Relaxed structures from a DFT study of Ni(CH2CHCH2)2 adsorbed on Ni/Si-terminated NiSi(111) precovered with 5.2 Cl per nm²

They can include metastable forms and reference structures, such as a clean host or a free molecule. Learned potentials proposed many of the starting structures, and made any amorphous part.

A slab (C6Cl6H10Ni43Si48), relaxed in rev-vdW-DF2 with the first 51 atoms held:
113
Lattice="12.2077 0 0 -3.6401 9.4845 0 0 0 27.5" pbc="T T F"
Si 10.925 0.632 6
Si 5.643 3.794 6
Si 0.36 6.955 6
Ni 10.224 2.833 6.214
Ni 4.942 5.995 6.214
Ni -0.341 9.156 6.214
Si 5.426 0.475 6.349
Si 0.144 3.637 6.349
Si 7.069 6.798 6.349
Si 1.746 1.488 6.425
Si 8.671 4.65 6.425
Si 3.389 7.811 6.425
Ni 3.874 2.291 6.56
Ni -1.409 5.453 6.56
Ni 5.516 8.614 6.56
Si 8.455 1.331 6.774
Si 3.172 4.492 6.774
Si -2.11 7.654 6.774
Ni 6.365 2.25 7.511
Ni 1.083 5.412 7.511
Ni 8.008 8.573 7.511
Ni -0.119 1.743 7.78
Ni 6.806 4.905 7.78
Ni 1.523 8.066 7.78
Si 9.998 2.662 8.517
Si 4.716 5.824 8.517
Si -0.567 8.985 8.517
Ni 2.372 1.702 8.731
Ni 9.297 4.863 8.731
Ni 4.015 8.025 8.731
Si 6.102 0.357 8.942
Si 4.499 2.505 8.866
Si 0.82 3.518 8.942
Si -0.783 5.667 8.866
Si 7.745 6.68 8.942
Si 6.142 8.828 8.866
Ni 8.229 1.16 9.077
Ni 2.947 4.321 9.077
Ni -2.336 7.483 9.077
Si 0.603 0.2 9.291
Si 7.528 3.361 9.291
Si 2.246 6.522 9.291
Ni 10.721 1.119 10.028
Ni 5.438 4.28 10.028
Ni 0.156 7.441 10.028
Ni 4.236 0.612 10.296
Ni -1.046 3.773 10.296
Ni 5.879 6.934 10.296
Si 2.147 1.531 11.033
Si 9.072 4.692 11.033
Si 3.789 7.854 11.033
Ni 6.726 0.593 11.24
Ni 8.336 6.903 11.248
Ni 1.425 3.759 11.253
Si 8.864 1.352 11.406
Si 5.155 2.403 11.352
Si 3.561 4.547 11.414
Si -0.146 5.562 11.395
Si -1.726 7.713 11.426
Si 6.812 8.719 11.435
Ni 0.397 0.022 11.574
Ni 7.329 3.207 11.592
Ni 2.022 6.367 11.55
Si -0.32 2.227 11.742
Si 6.606 5.394 11.769
Si 1.317 8.563 11.787
Ni 9.715 3.102 12.677
Ni -0.808 9.478 12.713
Ni 3.328 2.6 12.824
Ni 4.448 6.251 12.754
Ni 4.953 8.896 12.839
Ni -2.056 5.752 12.863
Ni 5.754 2.463 13.487
Ni 0.511 5.582 13.54
Si 6.607 0.303 13.571
Si 1.284 3.353 13.595
Ni 7.394 8.832 13.622
Si -0.96 7.402 13.849
Ni -0.561 1.853 13.871
Ni 6.6 4.946 13.918
Si 0.857 0.124 13.986
Si 7.845 2.858 13.978
Si 4.346 4.254 14.046
Si 2.556 6.335 13.964
Ni 1.168 8.207 13.983
Si 9.506 1.024 14.246
Si -1.055 4.084 14.202
Si 8.462 6.809 14.203
Si 5.944 7.204 14.235
Si 4.268 0.995 14.357
Ni -1.202 8.925 15.435
H 1.928 2.091 15.763
Cl 7.417 3.879 15.903
Cl 2.249 7.343 15.945
Cl 3.83 4.337 16.117
C 8.842 6.654 16.118
H 9.216 5.632 16.245
C 4.448 1.138 16.281
Cl -1.156 3.904 16.308
Cl 5.504 7.223 16.284
Cl 9.23 0.999 16.356
H -0.653 6.392 16.409
C 1.95 1.295 16.51
H 4.782 2.158 16.538
H 5.253 0.443 16.565
H 7.873 6.738 16.625
C -2.4 7.605 16.714
C -1.035 7.337 16.795
C 3.156 0.787 16.941
H 1.036 1.173 17.095
H -2.825 8.412 17.32
H -0.401 7.796 17.553
H 3.191 0.247 17.892

A slab (C6Cl6H10Ni43Si48), relaxed in rev-vdW-DF2 with the first 51 atoms held:
113
Lattice="12.2077 0 0 -3.6401 9.4845 0 0 0 27.5" pbc="T T F"
Si 10.925 0.632 6
Si 5.643 3.794 6
Si 0.36 6.955 6
Ni 10.224 2.833 6.214
Ni 4.942 5.995 6.214
Ni -0.341 9.156 6.214
Si 5.426 0.475 6.349
Si 0.144 3.637 6.349
Si 7.069 6.798 6.349
Si 1.746 1.488 6.425
Si 8.671 4.65 6.425
Si 3.389 7.811 6.425
Ni 3.874 2.291 6.56
Ni -1.409 5.453 6.56
Ni 5.516 8.614 6.56
Si 8.455 1.331 6.774
Si 3.172 4.492 6.774
Si -2.11 7.654 6.774
Ni 6.365 2.25 7.511
Ni 1.083 5.412 7.511
Ni 8.008 8.573 7.511
Ni -0.119 1.743 7.78
Ni 6.806 4.905 7.78
Ni 1.523 8.066 7.78
Si 9.998 2.662 8.517
Si 4.716 5.824 8.517
Si -0.567 8.985 8.517
Ni 2.372 1.702 8.731
Ni 9.297 4.863 8.731
Ni 4.015 8.025 8.731
Si 6.102 0.357 8.942
Si 4.499 2.505 8.866
Si 0.82 3.518 8.942
Si -0.783 5.667 8.866
Si 7.745 6.68 8.942
Si 6.142 8.828 8.866
Ni 8.229 1.16 9.077
Ni 2.947 4.321 9.077
Ni -2.336 7.483 9.077
Si 0.603 0.2 9.291
Si 7.528 3.361 9.291
Si 2.246 6.522 9.291
Ni 10.721 1.119 10.028
Ni 5.438 4.28 10.028
Ni 0.156 7.441 10.028
Ni 4.236 0.612 10.296
Ni -1.046 3.773 10.296
Ni 5.879 6.934 10.296
Si 2.147 1.531 11.033
Si 9.072 4.692 11.033
Si 3.789 7.854 11.033
Ni 1.45 3.75 11.201
Ni 8.369 6.918 11.231
Ni 6.714 0.596 11.264
Si 8.849 1.381 11.416
Si 5.145 2.4 11.386
Si 3.576 4.557 11.431
Si -1.691 7.686 11.443
Si 6.793 8.726 11.395
Si -0.1 5.55 11.481
Ni 0.388 0.056 11.603
Ni 7.312 3.212 11.585
Ni 2.047 6.339 11.566
Si 1.319 8.548 11.724
Si -0.316 2.258 11.765
Si 6.584 5.401 11.758
Ni -0.86 9.473 12.645
Ni 9.725 3.105 12.74
Ni 3.281 2.613 12.827
Ni -1.983 5.759 12.845
Ni 4.377 6.248 12.862
Ni 4.938 8.929 12.857
Ni 5.741 2.409 13.533
Si 1.294 3.543 13.548
Si 6.517 0.206 13.612
Si 8.222 6.616 13.558
Ni 7.377 8.792 13.56
Ni 0.524 5.732 13.707
Ni 1.044 8.241 13.845
Ni -0.438 1.819 13.896
Ni 6.474 4.972 13.896
Si 7.812 3.017 13.977
Si -2.721 9.293 14.011
Si 4.293 4.202 14.089
Si 9.552 1.09 14.161
Si 2.554 6.64 14.153
Si -1.1 7.466 14.171
Si 4.145 0.943 14.294
Si -1.057 4.14 14.285
Si 5.885 7.248 14.277
Cl 0.597 1.067 15.885
Cl 7.528 4.157 15.886
Ni 0.303 7.12 15.916
C 3.97 0.961 16.207
C -1.229 4.111 16.187
Cl 3.912 4.154 16.171
Cl 9.19 1.098 16.264
Cl 2.731 7.112 16.295
H 3.054 1.524 16.436
H 9.953 3.799 16.421
Cl 5.931 7.256 16.365
H 4.819 1.583 16.53
H -0.562 3.295 16.503
C -0.882 5.351 16.936
H -1.722 8.644 16.956
C 0.368 9.154 16.96
H 1.162 4.834 17.241
H -1.722 5.98 17.246
C -0.722 8.382 17.302
C 0.37 5.558 17.451
H 1.303 8.969 17.497
H -0.689 7.765 18.199
H 0.568 6.241 18.277

A slab (C6Cl6H10Ni43Si48), relaxed in rev-vdW-DF2 with the first 51 atoms held:
113
Lattice="12.2077 0 0 -3.6401 9.4845 0 0 0 27.5" pbc="T T F"
Si 10.925 0.632 6
Si 5.643 3.794 6
Si 0.36 6.955 6
Ni 10.224 2.833 6.214
Ni 4.942 5.995 6.214
Ni -0.341 9.156 6.214
Si 5.426 0.475 6.349
Si 0.144 3.637 6.349
Si 7.069 6.798 6.349
Si 1.746 1.488 6.425
Si 8.671 4.65 6.425
Si 3.389 7.811 6.425
Ni 3.874 2.291 6.56
Ni -1.409 5.453 6.56
Ni 5.516 8.614 6.56
Si 8.455 1.331 6.774
Si 3.172 4.492 6.774
Si -2.11 7.654 6.774
Ni 6.365 2.25 7.511
Ni 1.083 5.412 7.511
Ni 8.008 8.573 7.511
Ni -0.119 1.743 7.78
Ni 6.806 4.905 7.78
Ni 1.523 8.066 7.78
Si 9.998 2.662 8.517
Si 4.716 5.824 8.517
Si -0.567 8.985 8.517
Ni 2.372 1.702 8.731
Ni 9.297 4.863 8.731
Ni 4.015 8.025 8.731
Si 6.102 0.357 8.942
Si 4.499 2.505 8.866
Si 0.82 3.518 8.942
Si -0.783 5.667 8.866
Si 7.745 6.68 8.942
Si 6.142 8.828 8.866
Ni 8.229 1.16 9.077
Ni 2.947 4.321 9.077
Ni -2.336 7.483 9.077
Si 0.603 0.2 9.291
Si 7.528 3.361 9.291
Si 2.246 6.522 9.291
Ni 10.721 1.119 10.028
Ni 5.438 4.28 10.028
Ni 0.156 7.441 10.028
Ni 4.236 0.612 10.296
Ni -1.046 3.773 10.296
Ni 5.879 6.934 10.296
Si 2.147 1.531 11.033
Si 9.072 4.692 11.033
Si 3.789 7.854 11.033
Ni 1.434 3.738 11.195
Ni 6.718 0.592 11.265
Ni 8.333 6.913 11.256
Si 8.857 1.378 11.403
Si 5.148 2.4 11.36
Si 3.562 4.536 11.404
Si -1.721 7.673 11.441
Si 6.81 8.726 11.395
Si -0.15 5.556 11.472
Ni 2.019 6.327 11.548
Ni 0.396 0.049 11.606
Ni 7.318 3.211 11.601
Si 1.324 8.538 11.748
Si -0.334 2.245 11.769
Si 6.61 5.397 11.765
Ni 9.727 3.107 12.73
Ni 4.454 6.233 12.727
Ni -0.823 9.46 12.651
Ni 3.284 2.615 12.821
Ni 4.958 8.92 12.819
Ni -2.063 5.78 12.881
Ni 5.74 2.409 13.492
Si 1.27 3.492 13.533
Si 6.566 0.22 13.616
Ni 7.376 8.793 13.576
Ni 0.493 5.687 13.653
Ni -0.449 1.824 13.904
Ni 6.557 4.963 13.921
Si 2.545 6.528 13.904
Ni 1.124 8.241 13.912
Si 7.825 2.88 13.972
Si 4.33 4.235 14.033
Si -2.717 9.315 13.999
Si -1.047 7.487 14.077
Si 9.553 1.065 14.191
Si 8.393 6.767 14.151
Si 5.855 7.23 14.246
Si 4.171 0.975 14.277
Si -1.085 4.136 14.303
Ni 0.398 6.999 15.836
Cl 0.647 1.03 15.883
Cl 7.387 3.91 15.886
Cl 3.935 4.188 16.119
C 4.059 0.8 16.177
C -1.335 4.209 16.2
Cl 5.24 7.289 16.244
Cl 9.296 1.071 16.308
Cl 8.707 6.85 16.304
H 9.799 4.369 16.36
H 1.388 4.5 16.367
H 3.042 1.044 16.51
H 4.728 1.573 16.592
H -1.1 3.202 16.583
C 0.857 8.943 16.705
H 1.945 8.81 16.782
C -0.535 5.225 16.947
C 0.836 5.239 16.947
C 0.044 8.14 17.5
H -1.016 8.392 17.609
H 1.417 5.748 17.722
H -1.091 5.834 17.665
H 0.47 7.534 18.302

A slab (C6Cl6H10Ni43Si48), relaxed in rev-vdW-DF2 with the first 51 atoms held:
113
Lattice="12.2077 0 0 -3.6401 9.4845 0 0 0 27.5" pbc="T T F"
Si 10.925 0.632 6
Si 5.643 3.794 6
Si 0.36 6.955 6
Ni 10.224 2.833 6.214
Ni 4.942 5.995 6.214
Ni -0.341 9.156 6.214
Si 5.426 0.475 6.349
Si 0.144 3.637 6.349
Si 7.069 6.798 6.349
Si 1.746 1.488 6.425
Si 8.671 4.65 6.425
Si 3.389 7.811 6.425
Ni 3.874 2.291 6.56
Ni -1.409 5.453 6.56
Ni 5.516 8.614 6.56
Si 8.455 1.331 6.774
Si 3.172 4.492 6.774
Si -2.11 7.654 6.774
Ni 6.365 2.25 7.511
Ni 1.083 5.412 7.511
Ni 8.008 8.573 7.511
Ni -0.119 1.743 7.78
Ni 6.806 4.905 7.78
Ni 1.523 8.066 7.78
Si 9.998 2.662 8.517
Si 4.716 5.824 8.517
Si -0.567 8.985 8.517
Ni 2.372 1.702 8.731
Ni 9.297 4.863 8.731
Ni 4.015 8.025 8.731
Si 6.102 0.357 8.942
Si 4.499 2.505 8.866
Si 0.82 3.518 8.942
Si -0.783 5.667 8.866
Si 7.745 6.68 8.942
Si 6.142 8.828 8.866
Ni 8.229 1.16 9.077
Ni 2.947 4.321 9.077
Ni -2.336 7.483 9.077
Si 0.603 0.2 9.291
Si 7.528 3.361 9.291
Si 2.246 6.522 9.291
Ni 10.721 1.119 10.028
Ni 5.438 4.28 10.028
Ni 0.156 7.441 10.028
Ni 4.236 0.612 10.296
Ni -1.046 3.773 10.296
Ni 5.879 6.934 10.296
Si 2.147 1.531 11.033
Si 9.072 4.692 11.033
Si 3.789 7.854 11.033
Ni 1.452 3.749 11.204
Ni 8.368 6.92 11.199
Ni 6.712 0.594 11.285
Si 8.854 1.387 11.428
Si 5.149 2.405 11.374
Si 3.572 4.565 11.424
Si -1.698 7.684 11.412
Si 6.794 8.724 11.396
Si -0.081 5.547 11.481
Ni 0.384 0.057 11.589
Ni 7.318 3.213 11.59
Ni 2.057 6.361 11.601
Si 6.604 5.403 11.746
Si 1.305 8.554 11.746
Si -0.314 2.262 11.782
Ni -0.87 9.466 12.635
Ni 3.279 2.618 12.816
Ni 9.738 3.122 12.752
Ni -1.967 5.75 12.815
Ni 4.39 6.252 12.843
Ni 4.94 8.922 12.872
Ni 5.754 2.398 13.52
Si 8.25 6.649 13.514
Si 6.517 0.18 13.627
Si 1.297 3.571 13.559
Ni 7.38 8.831 13.555
Ni 0.547 5.747 13.71
Ni -0.455 1.869 13.931
Ni 6.488 4.98 13.888
Ni 1.017 8.22 13.885
Si 7.822 3.015 13.983
Si -2.732 9.372 14.007
Si 4.311 4.198 14.064
Si -1.158 7.486 14.076
Si 4.154 0.955 14.213
Si 9.547 1.108 14.178
Si -1.047 4.191 14.326
Si 2.604 6.687 14.252
Si 5.928 7.246 14.257
Cl 0.629 1.055 15.896
Cl 7.537 4.151 15.876
H 9.374 6.539 15.964
Ni -0.11 6.924 15.958
Cl 3.956 4.07 16.147
C 2.935 7.013 16.14
C -1.258 4.196 16.24
H 3.063 8.101 16.25
Cl 3.887 0.84 16.292
Cl 9.171 1.1 16.285
Cl 6.143 7.311 16.352
H 10.012 3.654 16.455
H 3.85 6.518 16.474
H -0.441 3.553 16.607
C -2.033 6.606 16.706
C 1.774 6.523 16.924
H 1.706 5.434 17.042
C -1.239 5.497 16.98
H -2.159 7.392 17.458
C 0.985 7.337 17.71
H 1.184 8.409 17.745
H -0.75 5.445 17.956
H 0.381 6.938 18.525

A slab (C6Cl6H10Ni43Si48, net moment 0.2 μB), relaxed in rev-vdW-DF2 with the first 51 atoms held:
113
Lattice="12.2077 0 0 -3.6401 9.4845 0 0 0 27.5" pbc="T T F"
Si 10.925 0.632 6
Si 5.643 3.794 6
Si 0.36 6.955 6
Ni 10.224 2.833 6.214
Ni 4.942 5.995 6.214
Ni -0.341 9.156 6.214
Si 5.426 0.475 6.349
Si 0.144 3.636 6.349
Si 7.069 6.798 6.349
Si 1.746 1.488 6.425
Si 8.671 4.65 6.425
Si 3.389 7.811 6.425
Ni 3.874 2.291 6.56
Ni -1.409 5.453 6.56
Ni 5.516 8.614 6.56
Si 8.455 1.331 6.774
Si 3.172 4.492 6.774
Si -2.11 7.654 6.774
Ni 6.365 2.25 7.511
Ni 1.083 5.412 7.511
Ni 8.008 8.573 7.511
Ni -0.119 1.743 7.78
Ni 6.806 4.904 7.78
Ni 1.523 8.066 7.78
Si 9.998 2.662 8.517
Si 4.716 5.824 8.517
Si -0.567 8.985 8.517
Ni 2.372 1.702 8.731
Ni 9.297 4.863 8.731
Ni 4.015 8.025 8.731
Si 6.102 0.357 8.942
Si 4.499 2.505 8.866
Si 0.82 3.518 8.942
Si -0.783 5.666 8.866
Si 7.745 6.68 8.942
Si 6.142 8.828 8.866
Ni 8.229 1.16 9.077
Ni 2.947 4.321 9.077
Ni -2.336 7.483 9.077
Si 0.603 0.2 9.291
Si 7.528 3.361 9.291
Si 2.246 6.522 9.291
Ni 10.721 1.118 10.028
Ni 5.438 4.28 10.028
Ni 0.156 7.442 10.028
Ni 4.236 0.612 10.296
Ni -1.046 3.773 10.296
Ni 5.879 6.934 10.296
Si 2.147 1.531 11.033
Si 9.072 4.692 11.033
Si 3.789 7.854 11.033
Ni 6.708 0.575 11.241
Ni 1.426 3.736 11.238
Ni 8.351 6.899 11.245
Si 8.862 1.36 11.425
Si 5.169 2.394 11.449
Si 3.58 4.518 11.425
Si -0.115 5.556 11.446
Si -1.701 7.679 11.428
Si 6.81 8.718 11.443
Ni 7.329 3.154 11.54
Ni 2.046 6.314 11.535
Ni -3.235 9.474 11.536
Si -0.304 2.211 11.761
Si 6.621 5.373 11.762
Si 1.337 8.535 11.765
Ni 9.725 3.114 12.718
Ni 4.441 6.276 12.709
Ni -0.841 9.436 12.715
Ni 3.294 2.638 12.838
Ni -1.989 5.8 12.843
Ni 4.934 8.963 12.834
Si 6.538 0.272 13.628
Ni 5.799 2.536 13.642
Si 1.259 3.431 13.621
Ni 0.52 5.698 13.631
Si 8.179 6.587 13.632
Ni 7.443 8.848 13.629
Si 2.549 6.668 13.845
Si 0.905 0.328 13.851
Ni -0.56 1.958 13.934
Si 7.832 3.5 13.856
Ni 6.357 5.122 13.938
Ni 1.074 8.287 13.941
Si 9.552 1.097 14.117
Si 4.259 4.268 14.118
Si -1.021 7.423 14.134
Si 4.182 1.048 14.278
Si -1.087 4.205 14.272
Si 5.821 7.369 14.268
Cl 8.867 1.312 16.104
Cl 3.527 4.481 16.102
Cl -1.726 7.619 16.123
Cl 3.813 1.045 16.329
Cl -1.397 4.179 16.328
Cl 5.423 7.396 16.314
H 6.085 3.197 17.007
H 7.472 5.444 17.048
C 6.527 3.02 17.995
C 7.816 5.104 18.032
H 6.325 2.038 18.423
C 7.661 3.752 18.412
H 8.6 5.712 18.486
H 3.819 6.137 18.607
Ni 6.03 4.748 18.904
H 8.255 3.371 19.251
H 3.472 3.786 19.302
C 4.411 5.738 19.439
H 5.748 7.449 19.439
C 4.253 4.375 19.782
C 5.551 6.462 19.858
H 4.589 4.006 20.757
H 6.002 6.267 20.837

A slab (C6Cl6H10Ni43Si48), relaxed in rev-vdW-DF2 with the first 51 atoms held:
113
Lattice="12.2077 0 0 -3.6401 9.4845 0 0 0 27.5" pbc="T T F"
Si 10.925 0.632 6
Si 5.643 3.794 6
Si 0.36 6.955 6
Ni 10.224 2.833 6.214
Ni 4.942 5.995 6.214
Ni -0.341 9.156 6.214
Si 5.426 0.475 6.349
Si 0.144 3.637 6.349
Si 7.069 6.798 6.349
Si 1.746 1.488 6.425
Si 8.671 4.65 6.425
Si 3.389 7.811 6.425
Ni 3.874 2.291 6.56
Ni -1.409 5.453 6.56
Ni 5.516 8.614 6.56
Si 8.455 1.331 6.774
Si 3.172 4.492 6.774
Si -2.11 7.654 6.774
Ni 6.365 2.25 7.511
Ni 1.083 5.412 7.511
Ni 8.008 8.573 7.511
Ni -0.119 1.743 7.78
Ni 6.806 4.905 7.78
Ni 1.523 8.066 7.78
Si 9.998 2.662 8.517
Si 4.716 5.824 8.517
Si -0.567 8.985 8.517
Ni 2.372 1.702 8.731
Ni 9.297 4.863 8.731
Ni 4.015 8.025 8.731
Si 6.102 0.357 8.942
Si 4.499 2.505 8.866
Si 0.82 3.518 8.942
Si -0.783 5.667 8.866
Si 7.745 6.68 8.942
Si 6.142 8.828 8.866
Ni 8.229 1.16 9.077
Ni 2.947 4.321 9.077
Ni -2.336 7.483 9.077
Si 0.603 0.2 9.291
Si 7.528 3.361 9.291
Si 2.246 6.522 9.291
Ni 10.721 1.119 10.028
Ni 5.438 4.28 10.028
Ni 0.156 7.441 10.028
Ni 4.236 0.612 10.296
Ni -1.046 3.773 10.296
Ni 5.879 6.934 10.296
Si 2.147 1.531 11.033
Si 9.072 4.692 11.033
Si 3.789 7.854 11.033
Ni 1.444 3.769 11.216
Ni 8.361 6.91 11.219
Ni 6.707 0.596 11.306
Si 8.85 1.391 11.419
Si 5.172 2.394 11.446
Si 3.577 4.534 11.419
Si -0.141 5.563 11.396
Si -1.716 7.711 11.402
Si 6.814 8.722 11.375
Ni 0.382 0.052 11.583
Ni 7.321 3.22 11.624
Ni 2.025 6.357 11.567
Si -0.293 2.255 11.749
Si 6.585 5.404 11.786
Si 1.312 8.559 11.782
Ni 9.76 3.172 12.649
Ni -0.877 9.431 12.737
Ni -2.005 5.797 12.843
Ni 4.42 6.251 12.786
Ni 4.934 8.896 12.751
Ni 3.314 2.602 12.866
Si 8.192 6.71 13.548
Ni 5.819 2.434 13.637
Si 1.322 3.507 13.559
Ni 0.44 5.652 13.56
Ni 7.345 8.846 13.565
Si 6.565 0.203 13.705
Si 9.559 1.181 13.934
Ni -0.457 1.87 13.9
Ni 1.102 8.156 13.924
Si 7.932 3.261 14.046
Ni 6.453 5.052 13.971
Si 2.51 6.315 13.984
Si -2.77 9.411 13.986
Si 4.28 4.23 14.142
Si -1.066 4.115 14.234
Si -1.089 7.411 14.173
Si 4.179 0.941 14.264
Si 5.775 7.358 14.289
Ni 7.832 1.337 15.338
C 7.687 4.392 15.719
Cl 0.592 1.046 15.896
H 6.722 4.964 15.865
H 8.532 5.066 15.892
Cl 2.078 7.208 15.98
Cl 3.826 4.297 16.241
C 5.46 7.574 16.186
Cl 3.82 0.868 16.32
Cl -1.202 4.055 16.335
Cl -1.553 7.371 16.252
H 4.843 6.716 16.493
H 10.29 0.537 16.586
H 5.686 2.565 16.574
C 7.732 3.21 16.621
H 6.472 7.452 16.612
C 4.867 8.841 16.682
C 9.227 0.52 16.838
C 6.695 2.351 16.911
H 8.689 3.12 17.137
H 3.857 8.778 17.094
H 8.92 1.244 17.59
H 6.782 1.632 17.729

A slab (C6Cl6H10Ni43Si48, net moment 0.1 μB), relaxed in rev-vdW-DF2 with the first 51 atoms held:
113
Lattice="12.2077 0 0 -3.6401 9.4845 0 0 0 30" pbc="T T F"
Si 10.925 0.632 6
Si 5.643 3.794 6
Si 0.36 6.955 6
Ni 10.224 2.833 6.214
Ni 4.942 5.995 6.214
Ni -0.341 9.156 6.214
Si 5.426 0.475 6.349
Si 0.144 3.637 6.349
Si 7.069 6.798 6.349
Si 1.746 1.488 6.425
Si 8.671 4.65 6.425
Si 3.389 7.811 6.425
Ni 3.874 2.291 6.56
Ni -1.409 5.453 6.56
Ni 5.516 8.614 6.56
Si 8.455 1.331 6.774
Si 3.172 4.492 6.774
Si -2.11 7.654 6.774
Ni 6.365 2.25 7.511
Ni 1.083 5.412 7.511
Ni 8.008 8.573 7.511
Ni -0.119 1.743 7.78
Ni 6.806 4.905 7.78
Ni 1.523 8.066 7.78
Si 9.998 2.662 8.517
Si 4.716 5.824 8.517
Si -0.567 8.985 8.517
Ni 2.372 1.702 8.731
Ni 9.297 4.863 8.731
Ni 4.015 8.025 8.731
Si 6.102 0.357 8.942
Si 4.499 2.505 8.866
Si 0.82 3.518 8.942
Si -0.783 5.667 8.866
Si 7.745 6.68 8.942
Si 6.142 8.828 8.866
Ni 8.229 1.16 9.077
Ni 2.947 4.321 9.077
Ni -2.336 7.483 9.077
Si 0.603 0.2 9.291
Si 7.528 3.361 9.291
Si 2.246 6.522 9.291
Ni 10.721 1.119 10.028
Ni 5.438 4.28 10.028
Ni 0.156 7.441 10.028
Ni 4.236 0.612 10.296
Ni -1.046 3.773 10.296
Ni 5.879 6.934 10.296
Si 2.147 1.531 11.033
Si 9.072 4.692 11.033
Si 3.789 7.854 11.033
Ni 6.709 0.574 11.241
Ni 1.426 3.736 11.241
Ni 8.351 6.897 11.241
Si 8.864 1.358 11.428
Si 5.167 2.394 11.447
Si 3.581 4.52 11.428
Si -0.115 5.556 11.447
Si -1.702 7.681 11.427
Si 6.809 8.717 11.448
Ni 7.329 3.152 11.537
Ni 2.047 6.313 11.537
Ni -3.236 9.475 11.537
Si -0.306 2.211 11.765
Si 6.62 5.373 11.764
Si 1.337 8.535 11.764
Ni 9.723 3.115 12.717
Ni 4.441 6.277 12.716
Ni -0.842 9.439 12.716
Ni 3.292 2.641 12.841
Ni -1.99 5.803 12.84
Ni 4.935 8.964 12.843
Si 6.537 0.272 13.626
Ni 5.798 2.536 13.635
Si 1.254 3.433 13.626
Ni 0.517 5.698 13.634
Si 8.18 6.595 13.625
Ni 7.441 8.86 13.635
Si 0.904 0.344 13.848
Si 7.829 3.502 13.849
Si 2.547 6.667 13.848
Ni -0.569 1.964 13.941
Ni 6.358 5.126 13.94
Ni 1.074 8.288 13.94
Si 9.542 1.104 14.132
Si 4.261 4.266 14.128
Si -1.022 7.427 14.128
Si 4.185 1.049 14.277
Si -1.096 4.211 14.275
Si 5.829 7.372 14.278
Cl 8.834 1.313 16.121
Cl 3.552 4.481 16.111
Cl -1.734 7.646 16.11
Cl 3.84 1.047 16.33
Cl -1.441 4.219 16.33
Cl 5.492 7.366 16.334
H 9.782 2.683 18.635
H 4.907 9.084 19.181
H 6.706 8.856 19.518
C 9.537 2.768 19.693
H 8.495 3.022 19.915
C 5.714 9.104 19.913
H -0.611 3.053 20.279
C 10.558 3.042 20.63
Ni 9.814 1.257 21.002
C 5.424 8.944 21.286
H 4.373 8.918 21.597
C 10.311 2.919 22.019
H 7.459 8.938 22.078
C 6.413 9.199 22.268
H 9.338 3.204 22.431
H -1.064 2.963 22.72
H 6.128 9.242 23.319

A slab (Cl6Ni42Si48), relaxed in rev-vdW-DF2 with the first 51 atoms held:
96
Lattice="12.2077 0 0 -3.6401 9.4845 0 0 0 27.5" pbc="T T F"
Si 10.925 0.632 6
Si 5.643 3.794 6
Si 0.36 6.955 6
Ni 10.224 2.833 6.214
Ni 4.942 5.995 6.214
Ni -0.341 9.156 6.214
Si 5.426 0.475 6.349
Si 0.144 3.637 6.349
Si 7.069 6.798 6.349
Si 1.746 1.488 6.425
Si 8.671 4.65 6.425
Si 3.389 7.811 6.425
Ni 3.874 2.291 6.56
Ni -1.409 5.453 6.56
Ni 5.516 8.614 6.56
Si 8.455 1.331 6.774
Si 3.172 4.492 6.774
Si -2.11 7.654 6.774
Ni 6.365 2.25 7.511
Ni 1.083 5.412 7.511
Ni 8.008 8.573 7.511
Ni -0.119 1.743 7.78
Ni 6.806 4.905 7.78
Ni 1.523 8.066 7.78
Si 9.998 2.662 8.517
Si 4.716 5.824 8.517
Si -0.567 8.985 8.517
Ni 2.372 1.702 8.731
Ni 9.297 4.863 8.731
Ni 4.015 8.025 8.731
Si 6.102 0.357 8.942
Si 4.499 2.505 8.866
Si 0.82 3.518 8.942
Si -0.783 5.667 8.866
Si 7.745 6.68 8.942
Si 6.142 8.828 8.866
Ni 8.229 1.16 9.077
Ni 2.947 4.321 9.077
Ni -2.336 7.483 9.077
Si 0.603 0.2 9.291
Si 7.528 3.361 9.291
Si 2.246 6.522 9.291
Ni 10.721 1.119 10.028
Ni 5.438 4.28 10.028
Ni 0.156 7.441 10.028
Ni 4.236 0.612 10.296
Ni -1.046 3.773 10.296
Ni 5.879 6.934 10.296
Si 2.147 1.531 11.033
Si 9.072 4.692 11.033
Si 3.789 7.854 11.033
Ni 6.715 0.584 11.191
Ni 8.371 6.9 11.245
Ni 1.429 3.756 11.261
Si 8.857 1.365 11.406
Si 3.565 4.512 11.399
Si -0.135 5.565 11.396
Si -1.711 7.72 11.41
Si 6.815 8.705 11.44
Si 5.153 2.394 11.457
Ni 0.388 0.05 11.592
Ni 7.31 3.18 11.568
Ni 2.025 6.37 11.608
Si -0.328 2.235 11.78
Si 6.608 5.395 11.794
Si 1.319 8.567 11.761
Ni 9.747 3.148 12.609
Ni 4.461 6.275 12.591
Ni -1.977 5.805 12.834
Ni 4.92 8.92 12.811
Ni -0.862 9.419 12.787
Ni 3.282 2.621 12.875
Si 6.593 0.404 13.539
Ni 5.747 2.564 13.644
Si 1.275 3.471 13.611
Ni 0.448 5.628 13.578
Si 8.22 6.601 13.643
Ni 7.344 8.809 13.652
Ni -0.546 1.866 13.947
Ni 1.237 8.162 13.905
Si 9.448 1.203 13.979
Si 7.858 3.249 13.969
Ni 6.433 5.038 13.971
Si 2.577 6.121 13.964
Si -2.77 9.431 14.012
Si 5.83 7.229 14.205
Si -0.978 7.421 14.156
Si 4.232 0.959 14.268
Si -1.146 4.133 14.251
Si 4.233 4.28 14.258
Cl 2.503 7.38 15.782
Cl 0.688 1.092 15.889
Cl -1.349 7.431 16.231
Cl 4.104 0.94 16.339
Cl 10.582 4.052 16.278
Cl 4.018 4.327 16.365
